[PBE] AlSb in F-43m, at 0.5 GPa: enthalpy relative to the wurtzite structure = -7.87 meV/atom
[vdW-DF-C09] rock salt aluminium nitride, pressurized to 3 GPa: enthalpy relative to the wurtzite structure = 37.30 meV/atom
[PET-OMat-S (machine-learned potential)] ordered Si0.5Ge0.5 in P63/mmc, pressurized to 2 GPa: enthalpy relative to the wurtzite structure = 313.8 meV/atom
[LDA] cadmium(II) sulfide (CdS) in P63/mmc, pressurized to 3 GPa (remark: doubtful: it includes the strain energy of another functional's geometry): enthalpy relative to the wurtzite structure = 41.18 meV/atom